[HSE06] m-HfO2, lutetium-carbon pair (LuHf–CO), charge 0, spin 1/2, on the O site with 3 Hf at a mean 2.08 Å, about C1 symmetry, nucleus: Hf with 7 O at 2.05 to 2.22 Å, 3.07 Å from the atom with the most spin (remark: the isotropic part lacks core polarization): ¹⁷⁷Hf HFC principal value Aii (lowest in magnitude) = 9.69 MHz, principal component of A(¹⁷⁷Hf) with the second-largest magnitude = 9.97 MHz, ¹⁷⁷Hf principal hyperfine coupling constant (largest in magnitude) = 12.4 MHz